Calculations on an O atom (bonded to 3 In; 3.65 Å from the defect) at interstitial H (charge +1; as a hydroxyl; nearest metals Zn at 2.3 Å, Zn at 2.3 Å, Zn at 2.5 Å, In at 2.6 Å and Ga at 2.9 Å) in amorphous form of InGaZnO4 with r2SCAN meta-GGA (remark: not checked against measurements; a learned potential made the glass; without the cell's charged background, about 0.2 eV higher per unit of positive charge; with the core hole its sign may differ) yield an initial-state O 1s binding-energy shift (relative to its element's mean in the defect-free film) of -0.53 eV and an initial-state O 1s binding-energy shift (relative to the same atom without the defect) of 0.19 eV.